DFT-r2SCAN predicts that HfZrC [Imma] has a r2SCAN resistivity of a square wire of width 8 nm at 300 K of 47.2 μΩ-cm.
DFT-r2SCAN predicts that spinel CuRh2S4 [Fd-3m] has a r2SCAN resistivity of a square wire of width 8 nm at 300 K of 226.9 μΩ-cm.
DFT-r2SCAN gives YAlGe [No. 63] a r2SCAN resistivity of a square wire of width 8 nm at 300 K of 29.9 μΩ-cm.
DFT-r2SCAN gives Hf5ZnSnSb2 [No. 63] a r2SCAN resistivity of a square wire of width 8 nm at 300 K of 27.4 μΩ-cm.
DFT-r2SCAN predicts that TiNb4Se2S2 [No. 12] has a r2SCAN resistivity of a square wire of width 8 nm at 300 K of 85.3 μΩ-cm.
DFT-r2SCAN gives MgPt3Ga3 [No. 160] a r2SCAN resistivity of a square wire of width 8 nm at 300 K of 30.4 μΩ-cm.
DFT-r2SCAN predicts that Ca2GaSi3 [No. 44] has a r2SCAN resistivity of a square wire of width 8 nm at 300 K of 36.2 μΩ-cm.
DFT-r2SCAN gives CaIn7 [No. 225] a r2SCAN resistivity of a square wire of width 8 nm at 300 K of 35.7 μΩ-cm.
DFT-r2SCAN gives Sc3Ga3Al [Cmcm] a r2SCAN resistivity of a square wire of width 8 nm at 300 K of 46.2 μΩ-cm.
DFT-r2SCAN predicts that hafnium indium carbide MAX phase [No. 194] has a r2SCAN resistivity of a square wire of width 8 nm at 300 K of 18.8 μΩ-cm.
DFT-r2SCAN predicts that γ-molybdenum monocarbide has a r2SCAN resistivity of a square wire of width 8 nm at 300 K of 22.5 μΩ-cm.
DFT-r2SCAN gives tungsten diarsenide [No. 12] a r2SCAN resistivity of a square wire of width 8 nm at 300 K of 48.6 μΩ-cm.
DFT-r2SCAN gives CsAu2In2 [I4/mmm] a r2SCAN resistivity of a square wire of width 8 nm at 300 K of 55.1 μΩ-cm.
DFT-r2SCAN predicts that Ti2InC MAX phase has a r2SCAN resistivity of a square wire of width 8 nm at 300 K of 18.1 μΩ-cm.
DFT-r2SCAN predicts that La2Rh [No. 62] has a r2SCAN resistivity of a square wire of width 8 nm at 300 K of 112.1 μΩ-cm.
DFT-r2SCAN predicts that Pd2In3 [No. 164] has a r2SCAN resistivity of a square wire of width 8 nm at 300 K of 21.0 μΩ-cm.
DFT-r2SCAN predicts that LaRhGe2 [No. 63] has a r2SCAN resistivity of a square wire of width 8 nm at 300 K of 29.7 μΩ-cm.
DFT-r2SCAN predicts that Y3PtAl3Ge2 [No. 189] has a r2SCAN resistivity of a square wire of width 8 nm at 300 K of 91.4 μΩ-cm.
DFT-r2SCAN gives MgTi4N5 [No. 12] a r2SCAN resistivity of a square wire of width 8 nm at 300 K of 43.0 μΩ-cm.
DFT-r2SCAN predicts that Pd4Sn [No. 87] has a r2SCAN resistivity of a square wire of width 8 nm at 300 K of 18.4 μΩ-cm.
DFT-r2SCAN predicts that pyrite-type copper diselenide has a r2SCAN resistivity of a square wire of width 8 nm at 300 K of 66.9 μΩ-cm.
DFT-r2SCAN predicts that Mg5In2 [Ibam] has a r2SCAN resistivity of a square wire of width 8 nm at 300 K of 30.6 μΩ-cm.
DFT-r2SCAN predicts that Lu3CO2 [No. 15] has a r2SCAN resistivity of a square wire of width 8 nm at 300 K of 35.3 μΩ-cm.
DFT-r2SCAN gives HfTa3C4 [No. 221] a r2SCAN resistivity of a square wire of width 8 nm at 300 K of 25.8 μΩ-cm.
DFT-r2SCAN predicts that SrLa2Ga6 [No. 191] has a r2SCAN resistivity of a square wire of width 8 nm at 300 K of 107.2 μΩ-cm.
DFT-r2SCAN predicts that Sc2MgO [R-3m] has a r2SCAN resistivity of a square wire of width 8 nm at 300 K of 66.3 μΩ-cm.
DFT-r2SCAN gives W2Si [No. 140] a r2SCAN resistivity of a square wire of width 8 nm at 300 K of 21.9 μΩ-cm.
DFT-r2SCAN predicts that AuGeTe [No. 156] has a r2SCAN resistivity of a square wire of width 8 nm at 300 K of 32.9 μΩ-cm.
DFT-r2SCAN gives ordered Hf0.75Zr0.25N [No. 221] a r2SCAN resistivity of a square wire of width 8 nm at 300 K of 21.4 μΩ-cm.
DFT-r2SCAN gives rock-salt ThN [Fm-3m] a r2SCAN resistivity of a square wire of width 8 nm at 300 K of 30.5 μΩ-cm.
DFT-r2SCAN gives FeNiAl5 [No. 63] a r2SCAN resistivity of a square wire of width 8 nm at 300 K of 48.0 μΩ-cm.
DFT-r2SCAN predicts that SrRh4Si3 [No. 11] has a r2SCAN resistivity of a square wire of width 8 nm at 300 K of 37.9 μΩ-cm.